| formula | symmetry | system | theory | remark | isotropic ⁹¹Zr hyperfine coupling a [MHz] |
|---|---|---|---|---|---|
| ordered Hf₀.₅Zr₀.₅O₂ | No. 7 | Cu_Hf, polar orthorhombic phase, Hf and Zr in alternate (001) planes, charge +2, spin 3/2, about C1 symmetry, nucleus: Zr with 7 O at 2.02 to 2.27 Å, 4.8 Å from the atom with the most spin | r2SCAN on HSE06 geometries | hardly checked against measurements for such a metal; a lower, rearranged state exists; the isotropic part is numerically unsure by about 3 MHz; the isotropic part lacks core polarization; in a test radical the isotropic part was over 25% off the all-electron value | 4.24 |
| monoclinic ZrO₂ | - | Zrᵢ, charge +3, spin 1/2, about C1 symmetry, nucleus: Zr with 7 O at 2.01 to 2.36 Å and 1 Zr at 2.57 Å, 2.57 Å from the atom with the most spin | HSE06 | hardly checked against measurements for such a metal; much of the isotropic part may be the PAW potential's error; the isotropic part is numerically unsure by about 3 MHz; the orbital term is left out, and may be large; the isotropic part lacks core polarization | 23.3 |